First-principles data

r2SCAN-D4//ωB97X-D3(BJ) run on gas-phase dissociative electron attachment e⁻ + NiH(dmamp) → Ni(dmamp)⁻ + H, dmamp: 1-dimethylamino-2-methyl-2-propoxo (remark: not checked against measurements; a ground state's spin is unsure) finished: reaction threshold energy from thermochemistry at 0 K = 2.51 eV
PBE0-D3(BJ)//ωB97X-D3(BJ) run on gas-phase oxidative-addition intermediate (reactants CoCl2 + N2H4, product Co(NH2)2Cl2), quartet, with both the old and the new bonds (remark: not checked against measurements) finished: enthalpy change from the free reactants at 298 K = -117.4 kJ/mol
r2SCAN+rVV10 run on zincblende CdTe, La_Cd finished: QTAIM charge of the La atom with the defect in the +1 charge state = 1.73 e
r2SCAN on HSE06 geometries run on hafnon (HfSiO4), Cu_Hf, charge 0, spin 3/2, about Cs symmetry, nucleus: Hf with 8 O at 2.08 to 2.27 Å, 3.85 Å from the atom with the most spin (remark: a lower, rearranged state exists; the ground state is unsure) finished: Voronoi spin population of the atom = -0.009 electrons
HSE06 on r2SCAN geometries run on amorphous 1:2:1 indium-gallium-zinc oxide, O atom (bonded to 2 In and 2 Zn; 3.44 Å from the defect) at an O vacancy with one H 3.5 Å away (charge -1; as H on metal; the missing O was bonded to 1 In and 2 Ga; the metals nearest to the vacant site are In at 1.5 Å, Ga at 1.7 Å, In at 2.6 Å, Ga at 2.9 Å and Ga at 3.2 Å) (remark: such values missed their lab check; a learned potential made the glass; metals trap two of the electrons, and in HSE06 such forms are almost never as stable as charge +1) finished: nuclear quadrupole coupling constant C_Q of ¹⁷O = -2.21 MHz
r2SCAN on HSE06 geometries run on hexagonal BN, Si_B-O_N, at the measured lattice, charge -1, spin 1/2, about C1 symmetry, nucleus: B with 3 N at 1.43 to 1.46 Å, 2.69 Å from the atom with the most spin (remark: this charge is never the stable one) finished: e²qQ/h for ¹¹B = 3.73 MHz, Voronoi spin population of the atom = 0.008 electrons
rev-vdW-DF2//r2SCAN+rVV10 run on Br-adsorbed Ru(10-10) (θ = 1.1 Br/nm², initially adsorbate-free surface), periodic surface cell, 0.92 nm² in area (remark: r2SCAN+rVV10 missed its lab check on level shifts; r2SCAN+rVV10's magnetism here may be an artefact) finished: WF = 5.09 eV, change in work function from the unmodified surface = 0.08 eV
HSE06 + one-dimensional multiphonon theory run on monoclinic HfO2 (space group P21/c), H_i-Nb_Hf, total magnetic moment 0 μB for q = +2 and 1 μB for q = +1, metastable configuration at q = +1 (remark: the pair isn't bound at some charges; from an extrapolated curve; other routes probably dominate; such values missed their lab check badly, and real capture can be far faster) finished: direct NMP electron capture cross section, 300 K, charge state +2 = 1.8e-17 cm², direct NMP electron capture cross section, 150 K, charge state +2 = 1.6e-17 cm², direct NMP electron capture cross section, 450 K, charge state +2 = 3.4e-17 cm², direct multiphonon electron capture coefficient at 300 K for the defect in charge state +2 = 1.6e-10 cm³/s, thermal activation energy of σn near 300 K, electron capture at q = +2 = 0.03 eV
CCSD(T)//ωB97X-D3(BJ) run on gas-phase dissociative ionization e⁻ + SbMe2Ph → SbMePh⁺ + CH3 + 2 e⁻ (remark: not checked against measurements) finished: reaction threshold energy from thermochemistry at 0 K = 9.53 eV
r2SCAN on HSE06 geometries run on Si2N2O (space group Cmc21), C on N's site next to N on O's site, charge +1, spin 1/2, about C1 symmetry, nucleus: C with 1 N at 1.48 Å and 3 Si at 1.83 to 2.02 Å, part of the defect, 1.48 Å from the atom with the most spin (remark: in a test radical the isotropic part was over 25% off the all-electron value) finished: isotropic HFCC for ¹³C = 25.6 MHz, ¹³C anisotropic hyperfine parameter b (A∥ = a + 2b) = 28.6 MHz
HSE06 on r2SCAN geometries run on amorphous In-Ga-Zn oxide (In:Ga:Zn = 2:1:3), Zn atom (bonded to 5 O at 1.95 to 2.50 Å), defect-free, quenched sample 4 (remark: such values missed their lab check; a learned potential made the glass) finished: ⁶⁷Zn quadrupolar coupling constant C_Q = 18.0 MHz
RPBE//r2SCAN+rVV10 run on O-adsorbed Nb(110) (θ = 19.6 O/nm², initially adsorbate-free surface), removal of one surface atom as Nb(g), periodic surface cell, 0.92 nm² in area (remark: not checked against measurements; a rebuilt layer, which a real surface needn't reach; an upper bound) finished: removal energy of the most easily removed site found, with surface species providing any ligands = 7.07 eV
transition-state theory on PBEsol with r2SCAN+rVV10's prefactor run on isolated W adatom on Cu(100) with 25% Ga in the top layer (remark: not checked against measurements; the adatom is metastable, as it's lower once it enters or rearranges the surface; functionals disagree on its spin; the added element's arrangement is assumed; the prefactor is assumed, and may be tenfold off) finished: single-path rate of place exchange between adatom and surface atom at 25 °C = 2.1e+07 s⁻¹, single-path rate of place exchange between adatom and surface atom at 100 °C = 2.1e+08 s⁻¹, single-path rate of place exchange between adatom and surface atom at 250 °C = 3.1e+09 s⁻¹, single-path rate of place exchange between adatom and surface atom at 400 °C = 1.3e+10 s⁻¹
HISS run on Al vacancy near the pseudomorphic Al0.5Ga0.5N/GaN(0001) interface, 1.6 Å into the Al0.5Ga0.5N from interface 1, the Ga face, (0001), of GaN against Al0.5Ga0.5N, at a site bonded to 4 N, Fermi level at the VBM of GaN, against fcc Al (remark: one site in one model; the defect moves or rebonds away from this site; a hybrid's energy for a metal is a doubtful reference; not checked against measurements) finished: formation energy of the defect with charge q = +4 = 6.16 eV, formation energy of the defect with charge q = +3 = 6.58 eV, formation energy of the defect with charge q = +2 = 7.96 eV
r2SCAN+rVV10 on r2SCAN geometries run on additional tin atom in an amorphous Si-rich SiN:H matrix with 13 atomic percent hydrogen, most stable site in each amorphous cell, cell-averaged (remark: not checked against measurements; the glass is a bond-switching model) finished: (+2/0) level relative to the valence band maximum = 0.48 eV
r2SCAN ΔSCF on r2SCAN+rVV10 geometries run on α-cristobalite SiO2 (101) with silanol number αOH = 4.9 nm⁻² (single silanols), C atom (in C12H34HfN4; bonded to 3 H and N; C-N 1.45 Å) of reacted Hf(NEtMe)4 (turned into C12H34HfN4 (with H2 from the slab, on O)), adsorbed at an areal density of 0.61/nm² (remark: not checked against measurements; other products may be lower) finished: C 1s CLS referenced to C bonded to 3 H and N in free Hf(NMeEt)4, average of 4 like atoms = 1.32 eV, ΔEIS(C 1s) relative to C bonded to 3 H and N in gaseous Hf(NEtMe)4, averaged over 4 such atoms = 1.81 eV, final-state (screening) contribution to the C 1s core-level shift relative to C bonded to 3 H and N in gaseous Hf(NEtMe)4, a mean over 4 such atoms = -0.49 eV
CCSD(T)//ωB97X-D3(BJ) run on the gas-phase dissociative electron attachment e⁻ + InF3(SMe2) → InF2(SMe2)⁻ + F (remark: not checked against measurements) finished: reaction threshold energy from thermochemistry at 0 K = 2.13 eV
RPBE//rev-vdW-DF2 run on reaction Co(acac)2* → Co(CH3C(O)CC(CH3)O)(acac)* + H* on Co/Si-terminated CoSi2(110), acac: acetylacetonate finished: activation barrier relative to the adsorbed reactant = 1.31 eV, transition-state energy relative to the gas-phase reactant = 1.13 eV
r2SCAN-D4//ωB97X-D3(BJ) run on reactant complex of the gas-phase ligand exchange Ir(acac)(cod) + BCl3 → Ir(cod)Cl + BCl2OC(CH3)(CHC(CH3)(O)), singlet; acac: acetylacetonate, cod: 1,5-cyclooctadiene (remark: not checked against measurements) finished: enthalpy change from the free reactants at 298 K = -26.1 kJ/mol
r2SCAN+rVV10//rev-vdW-DF2 run on the reaction CoH(PF3)4* → Co(PF3)4* + H* on Co/Si-terminated CoSi(100) precovered with 14.1 Si per nm², 1.56 nm² cell (remark: the same calculation in rev-vdW-DF2 missed its lab check on clean surfaces' barriers; the surface itself rearranges; the slab's lower magnetic state isn't used; the clean surface's value is doubtful) finished: TS energy shift, covered minus clean surface, gas-referenced = 0.17 eV
HSE06 on r2SCAN geometries run on Cl-modified GaAs(110) (3.0 Cl nm⁻² added to the bare surface), recoil ejection of As from the surface, kick along the outward normal to the As atom, which has 2 As-Ga and 1 As-As bonds to the surface and lies 0.50 Å below the highest atom, 1.35 nm² cell at 0 K (remark: not checked against measurements) finished: single-point removal energy of neutral As with no geometry optimization = 5.11 eV
RPBE//rev-vdW-DF2 run on CH3CH2CH2CH2(ads) → CH3CH2CH2CH(ads) + H(ads) on the Rh(100) surface (remark: not checked against measurements) finished: ΔrE for separately adsorbed species = -0.19 eV
GGA-PBEsol run on Zr migration along the Σ5 (210)[001] symmetric tilt grain boundary in fcc Al (remark: the same calculation in r2SCAN missed its lab check; may depend on the cell's width) finished: Em^[1-20] (Zr interstitial/interstitialcy) = 1.39 eV
HSE run on Ge dangling bond (backed by two Ge and one Si) with added OH near the interface of SiO2 on relaxed Si0.25Ge0.75(001), 0.5 Å from interface 2 on the Si0.25Ge0.75 side (remark: one site in one model; the site was built around H, so may be tight; a lower structure may be missing; not checked against measurements) finished: ΔE_rxn for passivation against O2 and H2 molecules at a mid-gap EF of Si0.25Ge0.75 (negative exothermic) = -3.22 eV, ΔE_pass for H2O → 1/2 H2 passivation (exothermic < 0), EF at midgap of Si0.25Ge0.75 = -0.61 eV